| Crystal | Space group | Case | Theory | Remark | Surface formation energy [J/m^2] |
|---|---|---|---|---|---|
| Y2FeC2 | C2/m | (001) surface, 11.3 Å film | HSE06 | doubtful: it includes the strain energy of another functional's geometry | 1.98 |
| (001)-oriented TiMnSb surface | #129 | t_film = 18.1 Å | PET-OMat-S (machine-learned potential) | - | 0.38 |
| Ti2Nb3Ru5 | C2/m | (100) surface, 6.5 Å film | PBEsol | - | 2.71 |
| (010)-oriented Cu2SiS2Se surface | #44 | t_film = 11.0 Å | PET-MAD-S 1.6 (machine-learned potential) | - | 0.35 |
| (010)-oriented Mg3HfTi2N6 surface | #12 | t_film = 9.2 Å | PET-OMAD-S+D3(BJ) (machine-learned potential) | - | 3.18 |
| (10-11)-oriented MnNiSe3 surface | #148 | t_film = 10.1 Å | rMS-RPBEl | doubtful: it includes the strain energy of another functional's geometry | 0.50 |
| (110)-oriented Rb2Cu2HfTe4 surface | #12 | t_film = 11.9 Å | PBEsol | - | 0.30 |
| (110)-oriented RhPd4Ni4 surface | #139 | t_film = 11.2 Å | r2SCAN | - | 1.75 |